{"formula": "tetragonal Mg2AgGaSe4(100)", "sg": "I-42m", "case": "14.9 Å film", "xc": "mBEEF", "remark": "doubtful: it includes the strain energy of another functional's geometry", "γ_surf [J m⁻²]": 0.69}
{"formula": "ZrTiSi4", "sg": "P-1", "case": "(010) surface, 10.0 Å film", "xc": "HSE06", "remark": "doubtful: it includes the strain energy of another functional's geometry", "γ_surf [J m⁻²]": 1.80}
{"formula": "tetragonal Pb4SnTe5(100)", "sg": "I4/mmm", "case": "9.1 Å film", "xc": "PET-OMat-S (machine-learned potential)", "γ_surf [J m⁻²]": 0.18}
{"formula": "SnGeO4", "sg": "Pmmm", "case": "(001) surface, 9.8 Å film", "xc": "BEEF-vdW", "remark": "doubtful: it includes the strain energy of another functional's geometry", "γ_surf [J m⁻²]": 1.05}
{"formula": "monoclinic Cr2Rh5(001)", "sg": "C2/c", "case": "10.1 Å film", "xc": "MACE-MPA-0 (machine-learned potential)", "γ_surf [J m⁻²]": 2.48}
{"formula": "monoclinic GdS2(001)", "sg": "P21/c", "case": "3.9 Å film", "xc": "PBEsol+SOC", "γ_surf [J m⁻²]": 0.58}
{"formula": "trigonal Cs3F2Cl(11-20)", "sg": "P-3m1", "case": "11.0 Å film", "xc": "TM", "remark": "doubtful: it includes the strain energy of another functional's geometry", "γ_surf [J m⁻²]": 0.26}
{"formula": "Zr2Ni4InGa", "sg": "P-3m1", "case": "(10-10) surface, 10.8 Å film", "xc": "PBEsol", "γ_surf [J m⁻²]": 2.33}
{"formula": "orthorhombic Ti3Ir2NiIn2Al(010)", "sg": "Amm2", "case": "12.6 Å film", "xc": "PET-OMat-S (machine-learned potential)", "γ_surf [J m⁻²]": 1.54}
{"formula": "monoclinic Ba2Au6AgZn(010)", "sg": "C2/m", "case": "6.9 Å film", "xc": "HSE06", "remark": "doubtful: it includes the strain energy of another functional's geometry", "γ_surf [J m⁻²]": 0.53}
{"formula": "hexagonal CrPdP(10-10)", "sg": "P-62m", "case": "10.9 Å film", "xc": "HISS", "remark": "doubtful: it includes the strain energy of another functional's geometry", "γ_surf [J m⁻²]": 1.26}
{"formula": "orthorhombic TaNb2(010)", "sg": "Cmmm", "case": "20.8 Å film", "xc": "r²SCAN", "γ_surf [J m⁻²]": 2.45}
{"formula": "tetragonal CaCu4Zn4(101)", "sg": "I4/m", "case": "11.4 Å film", "xc": "PBEsol", "γ_surf [J m⁻²]": 1.30}
{"formula": "cubic InNiGe(110)", "sg": "F-43m", "case": "6.3 Å film", "xc": "LDA", "remark": "doubtful: it includes the strain energy of another functional's geometry", "γ_surf [J m⁻²]": 1.21}
{"formula": "tetragonal SrH4N2(110)", "sg": "I41/amd", "case": "5.8 Å film", "xc": "r²SCAN", "γ_surf [J m⁻²]": 0.39}
{"formula": "tetragonal PtAu8(001)", "sg": "I4/mmm", "case": "8.1 Å film", "xc": "r²SCAN", "γ_surf [J m⁻²]": 1.15}